Calculated properties

PBEsol on HSE06 geometries predicts that a Li_Ga-H_i pair in wurtzite GaN (P63mc, hexagonal) (charge +1, spin 1, about Cs symmetry, nucleus: N with 3 Ga at 1.95 to 1.99 Å and 1 Li at 2.05 Å, with the most spin, mean of 2 alike) has a ¹⁴N Fermi contact hyperfine constant of 5.37 MHz, a ¹⁴N anisotropic hyperfine constant b (A∥ = a + 2b) of 8.54 MHz, a ¹⁴N NQCC of 0.84 MHz and a Voronoi spin population of the atom of 0.404 electrons.
r2SCAN+rVV10 predicts that the reaction NH3(g) → NH2* + H* (dissociative adsorption) at two neighbouring top atoms (bare C and bare C) on otherwise H-covered diamond(111) (0.88 nm² cell) (remark: its electronic state is in doubt) has a ΔE_ZPE of the intrinsic activation barrier (adsorbed state → TS) of -0.14 eV.
rev-vdW-DF2//r2SCAN+rVV10 predicts that the reaction MoOCl4 → MoOCl3* + Cl* (dissociative adsorption) on uncovered Ir(111) surface (1.02 nm² supercell) (remark: r2SCAN+rVV10 missed its lab check on barriers; a higher saddle may lie on the way; a lower path may exist; the saddle covers only a later part of the step; the saddle covers only part of the step) has a reverse activation energy of 0.34 eV.
ωB97M-V/SMD//B3LYP-D4 predicts that the intermediate in the aqueous cleavage of the Si-N bond of Si(CH3)(OH)2-NHSiH3 (a cluster model of SiCN) by H2F3⁻ (3 further explicit waters, etchant at 1 mol/L, associative path; at this point: adduct) has a Si(central)–N(leaving) Wiberg index of 0.36, an IAO-derived charge of the silicon center of 1.80 e, an IAO charge on the leaving N of -0.95 e and a Si-F Wiberg bond order (new bond) of 0.50.